Simulation summary

formula  space group  system  theory  remark  result
AgCuSn  F4̄3m, cubic  (110)-oriented surface, 4.3 Å thick layer  HSE12s  -  density of states within about 0.2 eV of the Fermi level 0.549 states/eV per atom
TiZnGa  P-6m2  (11-20) surface, 16.7 Å film  HSE06  -  density of states within about 0.2 eV of the Fermi level 0.353 states/eV per atom
Ti3TaRu4  P4/mmm  (110) surface, 8.7 Å film  HSE06  -  density of states within about 0.2 eV of the Fermi level 0.482 states/eV per atom
TiAuAl  P-6m2  (11-20) surface, 4.3 Å film  r2SCAN+SOC  doubtful  density of states within about 0.2 eV of the Fermi level 1.234 states/eV per atom
HfPd3  -  (0001) film, about 12 Å thick  r2SCAN  -  density of states within about 0.2 eV of the Fermi level 0.214 states/eV per atom
MnNiS₄  C2/m, monoclinic  -  r2SCAN+rVV10  -  density of states within about 0.2 eV of the Fermi level 0.259 states/eV per atom; spin polarisation near the Fermi level -39.23 %; largest spin moment on one atom 3.001 μB
PbTe3  P4/nmm  (100) surface, 8.9 Å film  PBEsol  doubtful  density of states within about 0.2 eV of the Fermi level 0.406 states/eV per atom
ScNiSn  P6̄2m, hexagonal  (101̄0)-oriented surface, 12.3 Å thick layer  r2SCAN+rVV10  -  density of states within about 0.2 eV of the Fermi level 0.584 states/eV per atom
CoCu₂Al₄  -  (100)-oriented slab, around 12 Å in thickness, indices relative to the ordered structure's axes, outermost Al exchanged for Mg  PBEsol  -  density of states within about 0.2 eV of the Fermi level 0.554 states/eV per atom
Ti₄MoIr₅  P4/mmm, tetragonal  (110)-oriented surface, 6.1 Å thick layer  r2SCAN  -  density of states within about 0.2 eV of the Fermi level 0.863 states/eV per atom
MgSc₂Au₂  P4/mbm, tetragonal  (100)-oriented surface, 7.6 Å thick layer  PBEsol  -  density of states within about 0.2 eV of the Fermi level 0.832 states/eV per atom
YPd₆Zn₅  -  (010)-oriented slab, ~12 Å thick ({110} of the parent tetragonal lattice)  r2SCAN  -  density of states within about 0.2 eV of the Fermi level 0.396 states/eV per atom
Ca5Ag4Zn  P4/mmm  (101) surface, 14.3 Å film  HSEsol  -  density of states within about 0.2 eV of the Fermi level 0.560 states/eV per atom
Sr2PdIn2  C2/m  -  LDA  -  density of states within about 0.2 eV of the Fermi level 0.610 states/eV per atom
BaRh₂Zn₂  I4/mmm, tetragonal  -  r2SCAN  -  density of states within about 0.2 eV of the Fermi level 0.372 states/eV per atom
Mg2ScZn  I4/mmm  (100) surface, 11.3 Å film  LDA  doubtful  density of states within about 0.2 eV of the Fermi level 0.765 states/eV per atom
W₂IrRh  I4/mmm, tetragonal  (100)-oriented surface, 7.7 Å thick layer  r2SCAN+D3(BJ)  -  density of states within about 0.2 eV of the Fermi level 0.901 states/eV per atom
TaCoNi  I4mm  (100) surface, 7.8 Å film  r2SCAN  -  density of states within about 0.2 eV of the Fermi level 0.565 states/eV per atom; spin polarisation near the Fermi level 2.17 %; largest spin moment on one atom 1.396 μB
PtPd₂Ge₄  R3̄m, rhombohedral  (112̄0)-oriented surface, 9.8 Å thick layer  optB88-vdW  -  density of states within about 0.2 eV of the Fermi level 0.364 states/eV per atom
Au₂Cu  I4/mmm, tetragonal  (001)-oriented surface, 5.7 Å thick layer  TASK  -  density of states within about 0.2 eV of the Fermi level 0.248 states/eV per atom
Hf₈Sn  I4/mmm, tetragonal  -  PBEsol  -  density of states within about 0.2 eV of the Fermi level 1.007 states/eV per atom
MgPd₂Ga  Fm3̄m, cubic  (110)-oriented surface, 8.7 Å thick layer  r2SCAN-L  -  density of states within about 0.2 eV of the Fermi level 0.431 states/eV per atom
TiZrTaSe₆  R3, rhombohedral  2D slab, 1-layer-thick film  r2SCAN+D3(BJ)  doubtful  density of states within about 0.2 eV of the Fermi level 0.450 states/eV per atom
ZrTa₃Ga₂  Fmm2, orthorhombic  (110)-oriented surface, 4.5 Å thick layer  r2SCAN  -  density of states within about 0.2 eV of the Fermi level 0.719 states/eV per atom